SrCaPt2Cd in Imm2 by WC => density of states within about 0.2 eV of the Fermi level 0.432 states/eV per atom
Nb4B2SnTe in No. 187 by DFT-LDA => density of states within about 0.2 eV of the Fermi level 0.411 states/eV per atom
CdRh2 in No. 227 by DFT-LDA => density of states within about 0.2 eV of the Fermi level 1.207 states/eV per atom
TaPtSe3Te in No. 8, (100)-plane biaxial strain: -3.6%, cell clamped out of plane by HSE06+D3(BJ) => density of states within about 0.2 eV of the Fermi level 0.398 states/eV per atom, energy relative to the unstrained cell 34.33 meV/atom, mean in-plane stress, positive in tension -7.582 GPa
TaSi2 in No. 63, in the ZrSi2 lattice by HSE06 hybrid DFT => density of states within about 0.2 eV of the Fermi level 0.358 states/eV per atom
Ni2Ga in No. 140, under 8 GPa pressure by DFT-LDA => density of states within about 0.2 eV of the Fermi level 0.661 states/eV per atom
Sn2Ge3C in No. 156, biaxially strained by -1.2% in the (10-10) plane by LAK => density of states within about 0.2 eV of the Fermi level 0.082 states/eV per atom
MgNi3B in Pm-3m by DFT (PBEsol) => density of states within about 0.2 eV of the Fermi level 0.749 states/eV per atom, Drude plasma energy (mean over directions) 3.954 eV, resistivity times mean free path, ρλ (mean over directions) 9.223 10⁻¹⁶ Ω m²
LiCu2BiS4 in No. 121 by WC => density of states within about 0.2 eV of the Fermi level 0.444 states/eV per atom
W2IrNi in No. 123, in the W2IrRh lattice by DFT-LDA => density of states within about 0.2 eV of the Fermi level 0.851 states/eV per atom, mean Fermi velocity 3.999 10⁵ m/s
TaN in P-62m, -1.6% biaxial strain in the (0001) plane by HISS+SOC => density of states within about 0.2 eV of the Fermi level 0.057 states/eV per atom, energy relative to the unstrained cell 14.24 meV/atom, mean in-plane stress, positive in tension -12.88 GPa
TaNb2Au6 in No. 166, under 2 GPa pressure by DFT (PBEsol) => density of states within about 0.2 eV of the Fermi level 0.291 states/eV per atom
PbSi3Ge4 in No. 160, biaxially strained by -2.25% in the (0001) plane by LAK => density of states within about 0.2 eV of the Fermi level 0.141 states/eV per atom
InGa3PBi3 in Pmm2, on the lattice of InGa3PSb3 by DFT-LDA => density of states within about 0.2 eV of the Fermi level 0.120 states/eV per atom
Ta in Im-3m, +2.25% shear strain between [110] and [001] by r2SCAN meta-GGA => density of states within about 0.2 eV of the Fermi level 1.286 states/eV per atom, mean Fermi velocity 6.090 10⁵ m/s, Drude plasma energy (mean over directions) 8.861 eV, resistivity times mean free path, ρλ (mean over directions) 4.324 10⁻¹⁶ Ω m², energy relative to the unstrained cell 1.851 meV/atom, shear stress 1.670 GPa [measured: unstrained Ta (Im-3m): plasma energy = 6.2 eV]
NbAgCo3Ni in R3m, +1.5% biaxial strain in the (0001) plane by MS0 => density of states within about 0.2 eV of the Fermi level 0.596 states/eV per atom, spin polarisation near the Fermi level -2.54 %, largest spin moment on one atom 1.426 μB
TaPt in No. 38, in the MoPt lattice by PBEsol+SOC => density of states within about 0.2 eV of the Fermi level 0.878 states/eV per atom
AuPd in Pmmn, on the lattice of AuCu by DFT (PBEsol) => density of states within about 0.2 eV of the Fermi level 0.738 states/eV per atom, mean Fermi velocity 4.270 10⁵ m/s, Drude plasma energy (mean over directions) 6.727 eV, resistivity times mean free path, ρλ (mean over directions) 8.069 10⁻¹⁶ Ω m²
CrB-type YSi, -1.6% uniaxial strain parallel to [100] by r2SCAN+D3(BJ)-ATM => density of states within about 0.2 eV of the Fermi level 0.493 states/eV per atom, mean Fermi velocity 4.647 10⁵ m/s, energy relative to the unstrained cell 2.716 meV/atom, uniaxial stress, positive in tension -2.467 GPa
Sc2HfAlN in No. 123 by DFT-LDA => density of states within about 0.2 eV of the Fermi level 0.467 states/eV per atom
GeSi5C2 in No. 38 by r2SCAN meta-GGA => density of states within about 0.2 eV of the Fermi level 0.066 states/eV per atom
Au, +0.75% uniaxial strain parallel to [111] by r2SCAN meta-GGA => density of states within about 0.2 eV of the Fermi level 0.270 states/eV per atom, mean Fermi velocity 14.26 10⁵ m/s, Drude plasma energy (mean over directions) 9.170 eV, Drude plasma energy (in the basal plane) 9.188 eV, Drude plasma energy (along c) 9.134 eV, resistivity times mean free path, ρλ (mean over directions) 8.476 10⁻¹⁶ Ω m² [measured: unstrained Au (Fm-3m): plasma energy = 9 eV, plasma energy = 9.01 eV (unscreened Drude value), plasma energy = 9.1 eV (Drude plasma energy)]
Ni3AgN in No. 221, biaxially strained by -1.5% in the (001) plane by r2SCAN meta-GGA => density of states within about 0.2 eV of the Fermi level 0.695 states/eV per atom, spin polarisation near the Fermi level -49.04 %, largest spin moment on one atom 0.364 μB, energy relative to the unstrained cell 5.611 meV/atom, mean in-plane stress, positive in tension -5.668 GPa
Mg2ZrCu in No. 139 by r2SCAN+SOC => density of states within about 0.2 eV of the Fermi level 0.452 states/eV per atom